Relaxed structures from a DFT study of the aqueous oxidation of the Ge-Si bond of GeF3-SiH3 (a cluster model of SiGe) by HO2⁻; 3 further explicit waters, multistep oxidation

They can include metastable forms and fragments. Learned potentials proposed many of the starting structures.

An intermediate (3 F, 1 Ge, 10 H, 5 O and 1 Si atoms, charge -1, singlet), relaxed in B3LYP-D4 in a continuum of water:
20
pbc="F F F"
F -2.03 0.883 -2.612
Ge -0.597 2.017 -3.1
F 0.663 0.654 -2.79
F -0.447 2.639 -1.329
Si 1.668 -0.398 2.919
O -2.132 -1.585 -1.629
O -1.521 -1.479 -0.328
O 1.331 0.242 1.432
O 1.072 -1.266 -0.907
O -1.102 1.076 0.793
H 1.516 0.622 3.989
H 0.773 -1.543 3.229
H 3.072 -0.864 2.871
H -2.1 -0.656 -1.97
H 1.318 -0.767 -0.096
H -1.419 0.24 0.385
H 0.409 0.601 1.253
H -0.538 -1.504 -0.541
H -0.918 1.666 0.03
H 0.982 -0.577 -1.601

An intermediate (3 F, 1 Ge, 10 H, 5 O and 1 Si atoms, charge -1, singlet), relaxed in B3LYP-D4 in a continuum of water:
20
pbc="F F F"
F -0.742 1.975 2.055
Ge 0.339 1.736 0.551
F 0.866 3.448 0.715
F 1.372 1.702 -1.074
Si 1.565 -0.037 1.587
O -1.063 1.605 -0.648
O -2.395 1.553 -0.1
O -0.347 -2.164 -0.815
O -2.357 -1.026 0.614
O 1.014 -0.516 -2.51
H 2.397 0.579 2.65
H 2.426 -0.73 0.602
H 0.596 -0.979 2.192
H -2.472 0.591 0.161
H 0.179 -1.574 -1.413
H 0.307 -2.644 -0.286
H -3.149 -1.528 0.372
H -1.618 -1.443 0.099
H 1.194 0.318 -2.013
H 1.888 -0.866 -2.74
